DFT results

According to HSE06, a Mg-for-Si substitution neighboring interstitial C (Mg_Si–C_i) in 4H-carborundum (4H polytype, charge +1, spin 1/2, on the quasi-cubic site of Si, about Cs symmetry, nucleus: Si with 4 C at 1.87 to 1.95 Å, 3.04 Å from the atom with the most spin, mean of 2 alike) has a net spin within the atom's Voronoi cell of 0.016 electrons, an atomic s spin population ρs (PAW sphere) of 0.002 electrons, a Np↑ − Np↓ in the atom's PAW sphere of 0.005 electrons and a Nd↑ − Nd↓ in the atom's PAW sphere of 0.002 electrons.
According to DD-PBE0 on HSE06 geometries, a C-for-O substitution neighboring a H interstitial (C_O–H_i) in ferroelectric orthorhombic hafnium(IV) oxide (charge 0, spin 1/2, on the O site with 3 Hf at a mean 2.10 Å, about C1 symmetry, nucleus: Hf with 6 O at 2.04 to 2.22 Å, 1 C at 2.29 Å and 1 H at 2.47 Å, 2.29 Å from the atom with the most spin) (remark: this charge is never the stable one; the electron may be partly the host's own) has a net spin within the atom's Voronoi cell of 0.068 electrons.
According to PBEsol on HSE06 geometries, Ga at a substitutional site neighboring S at a substitutional site (Ga_Si–S_Si) in diamond cubic elemental silicon (charge 0, spin 1/2, about C3v symmetry, nucleus: Si with 3 Si at 2.35 Å and 1 S at 2.39 Å, with the most spin, mean of 3 alike) (remark: probably depends on the cell's size) has a net spin within the atom's Voronoi cell of 0.088 electrons.
At the r²SCAN on HSE06 geometries level, a F-for-O substitution neighboring an O-site vacancy (F_O–V_O) in hexagonal lanthanum sesquioxide (charge -3, spin 1, on the O site with 6 La at a mean 2.73 Å and the O site with 4 La at a mean 2.39 Å, about C1 symmetry, nucleus: La with 5 O at 2.36 to 3.12 Å and 1 F at 2.94 Å, 3.84 Å from the atom with the most spin) (remark: the ground state is unsure) shows a net spin within the atom's Voronoi cell of 0.245 electrons.
At the r²SCAN on HSE06 geometries level, Sr on Hf's site next to a vacancy of O in HfZrO4 (Pc) (polar orthorhombic phase, Hf and Zr in alternate (001) planes, charge -1, spin 1/2, on the O site with 2 Hf and 1 Zr at a mean 2.11 Å, about C1 symmetry, nucleus: O with 2 Hf at 2.09 to 2.33 Å and 2 Zr at 2.16 to 2.24 Å, 2.24 Å from the atom with the most spin) shows a net spin within the atom's Voronoi cell of 0.078 electrons.
At the HSE06 level, a Ca-for-Al substitution neighboring a Cu interstitial (Ca_Al–Cu_i) in sapphire (aluminum(III) oxide) (charge +2, spin 1, about C1 symmetry, nucleus: Cu with 6 O at 1.87 to 1.92 Å and 1 Al at 2.27 Å, part of the defect and with the most spin) shows a net spin within the atom's Voronoi cell of 1.002 electrons, an atomic s spin population ρs (PAW sphere) of -0.010 electrons, a Np↑ − Np↓ in the atom's PAW sphere of -0.018 electrons and a Nd↑ − Nd↓ in the atom's PAW sphere of 1.029 electrons.
At the r²SCAN on HSE06 geometries level, an In-for-Sn substitution neighboring an In-for-Sn substitution (In_Sn–In_Sn) in rutile tin(IV) oxide (charge -1, spin 1/2, about Cs symmetry, nucleus: Sn with 6 O at 2.03 to 2.09 Å, 3.71 Å from the atom with the most spin) shows a net spin within the atom's Voronoi cell of -0.001 electrons.
At the r²SCAN on HSE06 geometries level, a Be-for-Al substitution neighboring a Li-for-Al substitution (Be_Al–Li_Al) in w-aluminium nitride (charge -1, spin 1, about C1 symmetry, nucleus: Al with 4 N at 1.85 to 1.92 Å, 3.09 Å from the atom with the most spin) shows a net spin within the atom's Voronoi cell of -0.003 electrons.
At the r²SCAN on HSE06 geometries level, a vacancy of Ga next to interstitial H in zinc-blende GaP (F-43m) (charge 0, spin 1, about C3v symmetry, nucleus: P with 4 Ga at 2.36 to 2.38 Å, 3.91 Å from the atom with the most spin, mean of 6 alike) shows a net spin within the atom's Voronoi cell of 0.044 electrons.
According to HSE06, a Ga-on-As antisite defect neighboring an As-site vacancy (Ga_As–V_As) in zinc-blende gallium monoarsenide (F-43m, no. 216) (charge +2, spin 1/2, about Cs symmetry, nucleus: Ga with 4 Ga at 2.35 to 2.46 Å, part of the defect and with the most spin) (remark: probably depends on the cell's size) has a net spin within the atom's Voronoi cell of 0.227 electrons, an atomic s spin population ρs (PAW sphere) of -0.002 electrons, a Np↑ − Np↓ in the atom's PAW sphere of 0.205 electrons and a Nd↑ − Nd↓ in the atom's PAW sphere of 0.011 electrons.
At the DD-PBE0 on HSE06 geometries level, an Au-for-Zr substitution (Au_Zr) in monoclinic zirconium(IV) oxide (P21/c, no. 14) (charge -2, spin 1/2, about C1 symmetry, nucleus: Zr with 7 O at 2.07 to 2.30 Å, 3.05 Å from the atom with the most spin) shows a net spin within the atom's Voronoi cell of -0.001 electrons.